WC run on Ni2GaSi (P4/mmm), (110) surface, 3.9 Å film finished: density of states N(E) averaged over approximately E_F ± 0.2 eV = 0.412 states/eV per atom
PBEsol run on Mg2Y6C (C2/m) finished: density of states N(E) averaged over approximately E_F ± 0.2 eV = 1.022 states/eV per atom
r²SCAN run on Au4Ag7Sb(110) (C2/m), 11.2 Å slab finished: density of states N(E) averaged over approximately E_F ± 0.2 eV = 0.257 states/eV per atom
HSEsol run on CaPdCd(010) (Pnma), 8.6 Å slab (remark: doubtful) finished: density of states N(E) averaged over approximately E_F ± 0.2 eV = 0.410 states/eV per atom
PBEsol run on TaNb2W3(110) (P4/mmm), 6.8 Å slab finished: density of states N(E) averaged over approximately E_F ± 0.2 eV = 0.954 states/eV per atom
r2SCAN+D4 run on SrAu2ZnGa (I-4m2) finished: density of states N(E) averaged over approximately E_F ± 0.2 eV = 0.434 states/eV per atom
HSE06 run on FeCo5Al6(010) (Cmmm), 12.0 Å slab finished: density of states N(E) averaged over approximately E_F ± 0.2 eV = 0.241 states/eV per atom
PBEsol run on LaPd2Ga(11-20) (P63/mmc), 11.0 Å slab finished: density of states N(E) averaged over approximately E_F ± 0.2 eV = 0.530 states/eV per atom
r²SCAN run on Pt2ZnGa2, thin film exposing the (100) face, thickness ≈ 14 Å, indices referred to the ordered cell, In substituted for the outermost Ga finished: density of states N(E) averaged over approximately E_F ± 0.2 eV = 0.341 states/eV per atom
rVV10 run on Y3PdCu2(110) (P4/mmm), 9.7 Å slab finished: density of states N(E) averaged over approximately E_F ± 0.2 eV = 0.870 states/eV per atom
PBEsol run on Fe2Ir (C2/m), (110) surface, 10.5 Å film finished: density of states N(E) averaged over approximately E_F ± 0.2 eV = 1.272 states/eV per atom, spin polarisation in the vicinity of the Fermi level = -0.81 %, largest atomic spin magnetic moment = 2.834 μB
r²SCAN run on TiAuAl (I4mm), (100) surface, 8.8 Å film finished: density of states N(E) averaged over approximately E_F ± 0.2 eV = 0.709 states/eV per atom
r2SCAN+SOC run on Ca2YZn3 (P4/mmm) finished: density of states N(E) averaged over approximately E_F ± 0.2 eV = 0.617 states/eV per atom
rMS-RPBEl run on Pt7Sn3(110) (C2/m), 7.6 Å slab finished: density of states N(E) averaged over approximately E_F ± 0.2 eV = 0.491 states/eV per atom
WC run on TiCoAl2 (R-3m) finished: density of states N(E) averaged over approximately E_F ± 0.2 eV = 1.174 states/eV per atom, average Fermi velocity = 2.196 10⁵ m/s, spin polarisation in the vicinity of the Fermi level = -33.71 %, largest atomic spin magnetic moment = 0.922 μB
r²SCAN run on HfBiTe (R-3m) finished: density of states N(E) averaged over approximately E_F ± 0.2 eV = 0.414 states/eV per atom